First-principles data

## beta-Si3N4 (space group P63/m), Al on Si's site next to Si on N's site, on the N site with 3 Si neighbours at a mean 1.73 Å, net spin 1 μB at charge +1 and 0 μB at charge 0
DD-r²SCAN results
remark: one charge is never the lowest (negative U); the pair isn't bound at some charges; such barriers missed their lab check, and real ones can be far lower
hole capture barrier Eb (classical, CCD, initial charge state q = 0): 0.80 eV
Marcus-theory energy barrier to hole capture, initial charge 0: 0.40 eV

## the reaction CHCHCH* → C2H2* + CH* on Al-terminated NiAl(100)
rev-vdW-DF2 results
remark: not checked against measurements
ΔE of reaction with adsorbates at infinite separation: 0.31 eV

## Pca2_1 ZrO2 (011) slab in vacuum (10 cation layers), without surface passivation, polar axis along [001]
r²SCAN+rVV10 results
remark: not checked against measurements; it may have no barrier to the lower form; only metastable
mean bond distance from O to its 2 nearest-neighbor cations at the surface the polarization points away from: 2.01 Å
Bader charge averaged over O atoms bound to 2 cations on the face with negative polarization charge: -1.25 e
mean bond distance from O to its 3 nearest-neighbor cations at the surface the polarization points away from: 2.12 Å
Bader charge averaged over O atoms bound to 3 cations on the face with negative polarization charge: -1.32 e

## wurtzite Al0.67Sc0.33N(0001) thin-film capacitor with its top and bottom Mo(110) electrodes shorted together, 8 cation planes thick, ordered alloy with zigzag chains of the rarer cation, bcc Mo strained to fit the film, abrupt single-domain model, with Pt in place of the metal of the electrode's first plane at its top interface, polarized away from the top interface
TASK on r²SCAN+rVV10 geometries results
remark: not checked against measurements; an electrode reconstructed
internal electric field along the film normal (positive along the polarization): -4.0 MV/cm

## amorphous indium-zinc oxide (1:1 In:Zn), O atom (bonded to 4 In; 3.13 Å from the defect) at an O vacancy holding two H (charge +2; as one H on metal and a hydroxyl; the missing O was bonded to 3 In and 1 Zn; nearest metals Zn at 1.8 Å, In at 2.2 Å, In at 2.3 Å, In at 2.8 Å and In at 3.0 Å)
DFT (r2SCAN) results
remark: not checked against measurements; a learned potential made the glass; without the cell's charged background, about 0.2 eV higher per unit of positive charge; with the core hole its sign may differ
O 1s binding energy shift without final-state effects, relative to the O average in the defect-free film: 0.49 eV
ΔEB(O 1s, initial state) with respect to the same site in the defect-free cell: 0.24 eV

## wurtzite GaN (space group P63mc), interstitial Fe, net spin 4 μB at charge +2 and 3 μB at charge +1
HISS + one-dimensional multiphonon theory with HSE06 coupling results
remark: from an extrapolated curve; such values missed their lab check badly, and real capture can be far faster
σp(T = 300 K) for direct multiphonon capture of a hole at a defect of charge +1: 1.3e-24 cm²

## 4H-silicon carbide (space group P63mc), interstitial Zn (Zn_{i}), polytype 4H, charge state 0, directional avg.
PBEsol (partly with r²SCAN force constants) + T-matrix and Boltzmann transport results
remark: the same calculation in r2SCAN missed its lab check; from a small supercell, whose images affect the defect strongly
n_defect for a 10% reduction in κL at 300 K: 2e+18 cm^-3
n_defect for a 50% reduction in κL at 300 K: 3.7e+19 cm^-3

## rutile TiO2 (space group P42/mnm), Mn on Ti's site, charge -2, spin 5/2, about D2h symmetry, nucleus: Mn with 6 O at 2.07 to 2.11 Å, part of the defect and with the most spin
PBEsol on HSE06 geometries results
remark: transition-metal guests' couplings missed their lab check; the orbital term is left out, and may be large
A_iso(⁵⁵Mn): -121 MHz
⁵⁵Mn dipolar HFC constant (A∥ − A_iso)/2: 0.93 MHz

## aluminum nitride, Pt at the Al position (Pt_{Al}), spin magnetic moments of 1 and 0 μB in charge states -2 and -3, respectively
r²SCAN + one-dimensional multiphonon theory with HSE06 coupling results
remark: such values missed their lab check badly, and real capture can be far faster
σn(T = 300 K) for direct multiphonon capture of an electron at a defect of charge -2: 1.6e-19 cm²

## ordered In0.25Al0.75P (space group P-43m), vanadium at the In position, chemically ordered alloy
DD-RSH-CAM results
remark: this method missed its lab check
maximum stable charge state, q_max: 0.00 e
lower limit of the stable charge states: -1 e

## reaction of Pt(CH2CHCH2)2 with HBr to form Pt(CH2CHCH2)Br and CH3CHCH2 in the gas phase
r²SCAN-D4//ωB97X-D3(BJ) results
remark: the same calculation in ωB97M-V missed its lab check on activation energies
ΔH‡(298 K) relative to separated reactants on the singlet surface: 38.5 kJ mol⁻¹

## hydrogen interstitial (H_i) in amorphous In-Ge oxide with In:Ge = 5:1, 155-atom supercell, sample 1
r²SCAN + transition-state theory results
remark: a learned potential made the glass; the activation energy is too high, to judge by measurements on In-Ga-Zn oxides
activation energy of diffusion for the defect in the +1 charge state, 100–400 °C: 0.79 eV
log10 of the diffusion pre-exponential factor D0 in cm²/s, charge state +1, 100 to 400 °C: -2.5

## ruthenium monosilicide (space group Pm-3m), Mo diffusion via vacancies, substitutional on the Si site, paired with V_Si
RPBE on r²SCAN geometries results
remark: not checked against measurements; an upper bound; activation energies built on it missed their lab check
barrier to long-range 3D migration: 2.86 eV
E_saddle,max (solute hops) − E_min (solute–vacancy pair): 2.08 eV

## aqueous-phase reaction of [Hg(NO3)(H2O)5]⁺ with NO3⁻ giving [Hg(NO3)2(H2O)4] + H2O, ligand, in any protonation state: nitrate
PBE0-D3(BJ)/SMD//B3LYP-D4 with no outer waters results
remark: the same calculation in ωB97M-V/SMD missed its lab check; the method's mean absolute error on like measurements is 10.0 log units
decadic logarithm of the complexation constant at 25 °C: 0.7

## amorphous indium-gallium oxide (3:1 In:Ga), O atom (bonded to 4 In; 2.68 Å from the defect) at interstitial H (charge -1; as H on metal; nearest metals In at 1.8 Å, In at 2.1 Å, In at 2.3 Å, In at 2.8 Å and In at 3.5 Å)
DFT (r2SCAN) results
remark: not checked against measurements; a learned potential made the glass; usually not the lowest form at this charge; without the cell's charged background, about 0.2 eV higher per unit of positive charge; with the core hole its sign may differ
O 1s binding energy shift without final-state effects, relative to the O average in the defect-free film: -0.21 eV
ΔEB(O 1s, initial state) with respect to the same site in the defect-free cell: -0.10 eV

## reaction of W(NH2)3Cl2 with NH3 to form W(NH2)4Cl and HCl in the gas phase
ωB97X-D3(BJ) results
length of the reacting W–Cl bond in the first reactant: 2.38 Å
Mayer bond order of the first reactant's reacting tungsten–chlorine bond: 0.89
Hirshfeld partial charge on the W atom of the first reactant: 0.60 e
second reactant's reacting H–N bond length: 1.01 Å
Mayer's bond order for the reacting hydrogen-nitrogen bond in the second-listed reactant: 1.00

## monoclinic HfO2 (space group P21/c), Y on Hf's site next to interstitial Cu, charge +2, atom: Y with 7 O at 2.16 to 2.34 Å, part of the defect
r²SCAN ΔSCF results
remark: such values missed their lab check, which had only other elements
Y 3d core-level binding energy shift relative to substitutional Y on the Hf site in charge state -1: 0.87 eV
Y 3d initial-state CLS vs. Y_Hf (q = -1): 0.87 eV
final-state screening term in ΔEB(Y 3d) relative to Y_Hf(q = -1): 0.00 eV

## S-decorated O vacancy near the interface of amorphous HfO2 on amorphous Al2O3, in the amorphous Al2O3, 0.1 Å away from interface 1
hybrid DFT (HSE06) results
remark: one site in one model
net spin moment, q = 0: 0.00 μ_B
shortest interatomic distance from the S atom to a bonded neighbour, Al, charge state 0: 2.163 Å
partial charge of the sulfur atom from intrinsic atomic orbitals, charge state 0: -0.46 e

## Hf–O bond cleavage in HfF3-OHf(OH)3 (a cluster model of HfO2) by HF in aqueous solution, 3 additional explicit waters, etchant concentration 1 mol/L, via initial coordination of the entering group to the metal
ωB97M-V/SMD//B3LYP-D4 results
remark: this method missed its lab check; the metal has fewer neighbors than in many solids, so may react far more easily than its film; the metal may hold too few waters; ωB97M-V's barriers on metals are below measured ones; forms with a further bridge, which can be much lower, were left out
maximum Gibbs energy rise from the reactants or any minimum to a later transition state at 25 °C: 65.6 kJ mol⁻¹
base-10 logarithm of the per-bond Eyring rate in s⁻¹ at 25 °C and an etchant concentration of 1 mol L⁻¹: 1.3

## CH2 adsorbed on a MnP-type RhSi(011) slab (axes b < a < c), Si-terminated and precovered with 12.6 Si per nm², simulation cell of 1.58 nm² in the surface plane
RPBE//rev-vdW-DF2 results
remark: the same calculation in rev-vdW-DF2 missed its lab check on clean surfaces; the search may have missed a lower arrangement of the layer
formation energy ΔEf with respect to gaseous CH4 and H2: 0.59 eV
adsorption energy difference from the bare surface (positive if weaker): -0.74 eV

## amorphous indium-zinc oxide (1:5 In:Zn), O atom (bonded to 4 Zn at 1.92 to 2.03 Å), defect-free, melt-quenched sample 5
HSE06 on r²SCAN geometries results
remark: such values missed their lab check; a learned potential made the glass
C_Q (e²qQ/h) of ¹⁷O: 1.09 MHz

## a 2-atom Nb cluster on Si(100)-(2×1), with one H on each dimer atom, lowest form found, including any reaction with the surface
r²SCAN+rVV10 results
remark: an atom lies within the surface; the lowest form lies wholly beneath the top layer; it reacts with the surface, and a lower structure may well be missing
smallest Nb-Nb separation within the cluster: 3.34 Å
min. distance to a surface silicon atom: 2.41 Å
Q_Bader of the cluster: 1.59 e
Hirshfeld net spin population N↑ − N↓ of the cluster: 1.1 μ_B
binding energy of the cluster to the surface, relative to the free cluster in the same frozen geometry (positive if bound): 8.36 eV

## bare Nb(110), ordered monolayer of the amine C12H27N (R-NH2 → RNH2*, R = dodecyl), 4.34 molecules per nm², 1 per cell
BEEF-vdW on rev-vdW-DF2 geometries results
remark: this kind of calculation missed its lab check; such changes were mostly too negative
WF shift vs. uncoated substrate: -2.58 eV

## α-gallium(III) oxide, interstitial Ag (Ag_{i}), under the most favourable growth conditions for the dopant, Δμ_Ag = 0 eV relative to the elemental phase
r²SCAN with HSE06 band edges results
remark: a lower state may be missing; not checked against measurements
E_f(q = +2, EF = E_VBM): 1.02 eV
E_f(q = +1, EF = E_VBM): 3.01 eV
energy of defect formation with the Fermi level at the gap centre: 5.33 eV

## MgO (space group Fm-3m), B on Mg's site next to N on O's site, charge +1, spin 1/2, about Cs symmetry, nucleus: B with 2 O at 1.41 Å, 1 N at 1.44 Å and 3 Mg at 2.43 to 2.47 Å, part of the defect, 1.44 Å from the atom with the most spin
r²SCAN on HSE06 geometries results
remark: this charge is never the stable one; in a test radical the isotropic part was over 25% off the all-electron value
isotropic ¹¹B hyperfine coupling constant: -31.0 MHz
¹¹B anisotropic hyperfine constant b (A∥ = a + 2b): 3.60 MHz

## Ti2Ni-type Mg2Pd, structure optimized with r2SCAN
r²SCAN+SOC + Boltzmann transport with a constant mean free path results
remark: not checked against measurements
transverse ordinary magnetoresistance Δρ/ρ0 (three-axis mean, B × mean free path = 100 T·nm): 11 %
transverse ordinary magnetoresistance Δρ/ρ0 (three-axis mean, B × mean free path = 1000 T·nm): 180 %
longitudinal orbital MR (three-axis average, field × mean free path = 100 T nm): 5.4 %
longitudinal orbital MR (three-axis average, field × mean free path = 1000 T nm): 50 %

## antipolar orthorhombic (Pbca) Hf0.5Zr0.5O2 with Ba on 6.25% of the cation sites and compensating vacancies on 3.12% of the O sites, clamped to the polar phase's (111) plane at -2% biaxial strain, in its own lowest orientation, one quasi-random Hf15Zr15Ba2O62 cell
r²SCAN+rVV10 results
Ba effective coordination number: 7.3
mean bond distance of Ba to its bonded neighbours: 2.631 Å
Hf effective coordination number: 6.6
mean bond distance of Hf to its bonded neighbours: 2.114 Å
Zr effective coordination number: 6.5
mean bond distance of Zr to its bonded neighbours: 2.131 Å

## reaction AlH3(N(CH3)3)* → AlH3* + N(CH3)3* on Al-terminated γ-TiAl(110) precovered with 8.8 CH3 per nm², simulation cell of 1.37 nm² in the surface plane
harmonic transition-state theory on r²SCAN+rVV10//rev-vdW-DF2 results
remark: the same calculation in rev-vdW-DF2 missed its lab check on clean surfaces' barriers; the surface itself rearranges; counts from the reactant's rearranged layer; the search may have missed a lower arrangement of the layer; may include a further rebuilding of the surface; the layer is metastable; only an estimate, as no saddle converged; the slab's lower magnetic state isn't used; may be too fast, as any rise to the separated fragments isn't counted
log₁₀ of the reaction probability per gas-surface collision at 300 °C, without blocking by the layer: 0.0

## ZnSe (F-43m) at 6.25% Li occupancy of the Zn site (1.4×10²¹ Li atoms per cm³), neutral dopants in a periodic supercell, undoped r2SCAN lattice parameters, without SOC
DFT (r2SCAN) results
remark: not checked against measurements
VBM shift upon doping, with host-core alignment: 0.072 eV
unfolded weight at the valence band edge Ev: 98 %
proportion of the VBM wavefunction residing on Li: 0.6 %
conduction-band shift ΔEc relative to the undoped crystal, aligned at the host cores: 0.217 eV
spectral weight PKm(k) of the conduction band edge state: 95 %
percentage contribution of lithium to the conduction band minimum (CBM): 0.6 %

## IGZO (space group P2/m), interstitial F (F_{i}), Ga and Zn ordered in rows, charge +2, spin 3/2, about Cs symmetry, nucleus: In with 6 O at 2.14 to 2.25 Å, 7.38 Å from the atom with the most spin, mean of 2 alike
hybrid DFT (HSE06) results
remark: the sign means little, as η is near 1
¹¹⁵In nuclear quadrupole coupling constant: 145 MHz
EFG asymmetry parameter η: 0.90

## gallium phosphide, Pd at the Ga position (Pd_{Ga}), spin magnetic moments of 2 and 1 μB in charge states -1 and -2, respectively
HISS results
remark: the spin is unsure; such values missed their lab check
reorganization energy in charge state -1, from the optimized geometry of charge state -2: 0.19 eV
Huang–Rhys factor S for relaxation in charge state -1 from the geometry of charge state -2: 10
accepting-mode phonon energy ħΩ for charge state -1, along the -1/-2 configuration coordinate: 17 meV
reorganization energy in charge state -2, from the optimized geometry of charge state -1: 0.18 eV
Huang–Rhys factor S for relaxation in charge state -2 from the geometry of charge state -1: 9.9
accepting-mode phonon energy ħΩ for charge state -2, along the -1/-2 configuration coordinate: 16 meV

## alpha-aluminum oxide, Si–Zn complex (Si_{Al}–Zn_{Al}), charge +1, spin 1/2, about C1 symmetry, nucleus: O with 3 Al at 1.87 to 1.95 Å and 1 Zn at 1.92 Å, 3.91 Å from the atom with the most spin
r²SCAN on HSE06 geometries results
remark: in a test radical the isotropic part was over 25% off the all-electron value
¹⁷O Fermi contact term: -29.1 MHz
anisotropic ¹⁷O hyperfine coupling constant b (A∥ = a + 2b): -27.5 MHz